Computed values

We ran HSE06 ΔSCF on r2SCAN+rVV10 geometries on a surface Hf atom (bonded to 5 O, and to O of the adsorbate; 2.4 Å below the adsorbate-free surface's top heavy atom) beside reacted HCHO (turned into CH3O2 (with OH from the slab, on Hf)) on amorphous HfO2 with 6.7 OH groups/nm² (coverage 0.84 per nm²) (remark: its lab check passed, but had no case like this; one small patch, and a learned potential made the glass; other products may be lower; less sure for a transition metal in a compound) and found that its core-level Hf 4f7/2 binding-energy shift (relative to the substrate's own line) is 0.41 eV.